First-principles data

| compound | symmetry | case | functional | remark | O binding energy (one added atom) [eV] | volume change on inserting one O atom [Å^3] |
|---|---|---|---|---|---|---|
| Zr2CuGeSi3 | Cmcm, no. 63 | interstitial oxygen atom | r2SCAN | in a cell of 28 atoms | 2.18 | 10.5 |